compound  space group  case  lab value  theory  result
rhombohedral Y₈Ge₃SbTe₄  R3̄m  neutral N at an interstitial site (Nᵢ), 32-atom host supercell  -  DFT (PBEsol)  N(E) within ~0.4 eV of EF 0.207 states/eV per atom
AlTa₄C₃ MAX phase  -  Na on the Ta site (NaTa) (3-fold site), doped with 12.5% sodium  -  WC  N(E) within ~0.4 eV of EF 0.300 states/eV per atom
monoclinic Cu₂PdSc₈  C2/m  neutral antisite Cu on the Sc sublattice (CuSc) (site 1 of 4), 33-atom host supercell  -  r2SCAN meta-GGA  N(E) within ~0.4 eV of EF 0.828 states/eV per atom
trigonal Pt₄TiSe₁₀  P3̄m1  neutral antisite Se on the Pt sublattice (SePt) (site 2 of 2), 45-atom host supercell  -  r2SCAN meta-GGA  N(E) within ~0.4 eV of EF 0.221 states/eV per atom
orthorhombic CoSrO₂Br  Cmcm  Te on the Br site (TeBr), substituted fraction x = 1/6  -  HSE06 hybrid DFT  N(E) within ~0.4 eV of EF 0.012 states/eV per atom; total spin magnetic moment of the cell 11 μB; max. atomic spin moment ms 1.834 μB
cubic BiMgBa₂O₆  Fm3̄m  Ca on the Mg site (CaMg), substituted fraction x = 1/4  -  r2SCAN meta-GGA  N(E) within ~0.4 eV of EF 0.735 states/eV per atom
τ-manganese aluminum  -  -  MnAl (τ, P4/mmm): ordered moment 1.94 μB (for Mn)  TM  N(E) within ~0.4 eV of EF 0.561 states/eV per atom; DOS spin polarization near EF -38.02 %; max. atomic spin moment ms 2.482 μB
monoclinic AgPd₄O₈  C2/m  -  -  r2SCAN-L  N(E) within ~0.4 eV of EF 0.546 states/eV per atom